Computed values

We ran PBEsol+DMFT at 600 K with a fixed double counting on CoFeGe2 [P21] (double counting: fixed, bands: pbesol, kelvin: 600) and found that its spectral weight on magnetic ions normalised to the total at the poorer edge of the DMFT energy gap, assigned 0 if there is no gap or a broad band sets it is 0.00 % and its mean persistent Fe moment (DMFT) is 0.77 Bohr magnetons.

When KSe3Tl [Cmc21] is calculated with DFT-r2SCAN, the atomic volume is 30.3 Å³/atom.

We ran DFT-r2SCAN on FeNdSi3 [I4mm] and found that its shear elastic modulus is 73.8 GPa and its Young modulus is 184 GPa.

We ran the RPA on formation and cohesion (on r2SCAN's orbitals) on RhSn2 [I4/mcm] and found that its E_coh (RPA) is 4.56 eV atom⁻¹.

When Mn2O24P6Ti3Zn (10-14) [R3] is calculated with DFT-r2SCAN (remark: may be polar), the surface energy σ is 0.68 J m-2.

When ZnSnF6 [R-3] (metal: Li, role: cathode) is calculated with r2SCAN+rVV10, the average potential for lithium uptake down to 1.5 V is 2.77 V, the Li storage capacity down to 1.5 V is 539 mAh/g and the ΔV/V0 after Li uptake to a lower cutoff of 1.5 V is 41 %.

When Ga2O4Zn spinel is calculated with DFT-r2SCAN, the bulk modulus is 197 GPa. Measurements on it find a bulk modulus of 233 GPa (spinel).

We ran DFT-r2SCAN on CaGdO2 [I41/amd] and found that its heat of formation is -3.04 eV atom⁻¹.

When B6HfTa2 [P6/mmm] is calculated with DFT-r2SCAN, the shear elastic modulus is 232 GPa and the Young modulus is 552 GPa.

We ran DFT-r2SCAN on the (101) surface of BaPd2Sb2 [P4/nmm] and found that its WF is 2.93 eV.

We ran r2SCAN+U on GdY3V4O16 [C222] and found that its calculated bandgap energy is 3.36 eV.

We ran DFT-r2SCAN on CaH2S2 (1 0 1) [Pnnm] and found that its surface energy σ is 0.33 J m-2.